First-principles data

Ir, vacancy-mediated vanadium diffusion on the Ir sublattice, path: the lowest for long-range travel / RPBE / migration barrier: 2.38 eV
CoSi₂ (Fm3̄m, no. 225), interstitial Au (Auᵢ) diffusion / PBEsol on r2SCAN geometries (remark: not checked against measurements; a lower, disordered structure isn't counted) / migration barrier (in all three dimensions): 3.11 eV / solution energy at the highest saddle (against bulk Au): 4.38 eV
diamond cubic Si (Fd-3m), Hf migration by the interstitial mechanism, path: the lowest for long-range travel, charge 0 / DFT (PBEsol) (remark: a change of spin could lower the barrier) / migration barrier: 2.32 eV
HfSi (Pnma, no. 62), V_Hf center / RPBE (remark: the same calculation in r2SCAN missed its lab check on diffusion in compounds; a lower path may exist) / migration barrier (along a): 3.79 eV / activation energy of diffusion, formation plus migration (along a, stoichiometric crystal at 300 °C): 5.79 eV / migration barrier (along c): 3.79 eV / activation energy of diffusion, formation plus migration (along c, stoichiometric crystal at 300 °C): 5.79 eV
bixbyite In2O3 (Ia-3), K migration by the interstitial mechanism, path: the lowest for long-range travel, charge +1 / HSE06 hybrid DFT (remark: not checked against measurements) / migration barrier: 1.83 eV
PdSi (Pnma, no. 62), palladium-on-silicon-site plus silicon monovacancy pair / DFT (PBEsol) (remark: the same calculation in r2SCAN missed its lab check on diffusion in compounds; a lower path may exist) / migration barrier (along a): 1.25 eV / activation energy of diffusion, formation plus migration (along a, stoichiometric crystal at 300 °C): 3.99 eV / migration barrier counted from the lowest metastable state on its path (along a): 1.17 eV / migration barrier (along c): 1.19 eV / activation energy of diffusion, formation plus migration (along c, stoichiometric crystal at 300 °C): 3.93 eV / migration barrier counted from the lowest metastable state on its path (along c): 1.11 eV
zircon-type HfSiO₄, interstitial In (Inᵢ) diffusion, path: the lowest for long-range travel along one line, charge +3 / DFT (PBEsol) (remark: not checked against measurements) / migration barrier: 0.27 eV
Ru₂Si (Pnma, no. 62), V_Ru-V_Si divacancy / r2SCAN meta-GGA (remark: this method missed its lab check on diffusion in compounds; its lowest form is 2 × Ru vacancy plus Ru on Si's site; a lower path may exist; uses lower magnetic states in which it wasn't relaxed) / migration barrier (along a): 2.18 eV / activation energy of diffusion, formation plus migration (along a, stoichiometric crystal at 300 °C): 5.61 eV / migration barrier counted from the lowest metastable state on its path (along a): 1.78 eV / saddle-point energy relative to the unreconstructed defect (along a): 1.64 eV / migration barrier (along b): 2.09 eV / activation energy of diffusion, formation plus migration (along b, stoichiometric crystal at 300 °C): 5.52 eV
ZrB₂ (P6/mmm, no. 191), interstitial Al (Alᵢ) diffusion / optB86b-vdW on r2SCAN geometries (remark: not checked against measurements; a lower path may be missing) / migration barrier (in all three dimensions): 4.05 eV / migration barrier as a true interstitial, never resting on a host atom's site: 0.44 eV
Al, V_Al-mediated In_Al diffusion, path: the lowest for long-range travel / RPBE / migration barrier: 0.67 eV
α-quartz SiO2 (P3221), As migration by the interstitial mechanism, path: the lowest for long-range travel along one line, charge -1 / DFT (PBEsol) (remark: not checked against measurements) / migration barrier: 0.67 eV
4H-SiC, V_Si-mediated Al_Si diffusion, path: the lowest for long-range travel within one plane, charge -1 / r2SCAN meta-GGA (remark: the pair may not be bound; not checked against measurements) / migration barrier: 4.68 eV
B1 TiC, V_C-mediated N_C diffusion, path: the lowest for long-range travel / r2SCAN meta-GGA (remark: not checked against measurements) / migration barrier: 3.94 eV
Au (Fm-3m), F migration by the interstitial mechanism, path: the lowest for long-range travel / DFT (PBEsol) / migration barrier: 0.37 eV
diffusion of the Si vacancy along the (011) twin boundary in MnP-type NiSi / DFT (PBEsol) (remark: not checked against measurements) / migration barrier (along [100]): 0.90 eV / migration barrier (along [01-1]): 1.13 eV / migration barrier in the easiest direction minus the bulk's: -0.05 eV / migration barrier in the easiest direction minus the bulk's, plus the segregation energy: -0.34 eV
Mo (Im3̄m, no. 229), vacancy-mediated Fe diffusion, on the Mo sublattice, in a pair with one Mo vacancy / r2SCAN meta-GGA (remark: not checked against measurements) / migration barrier (in all three dimensions): 1.31 eV / top of the highest hop in which the guest moves (above the lowest guest-vacancy pair): 0.88 eV / solute-vacancy binding energy (positive if they attract): 0.07 eV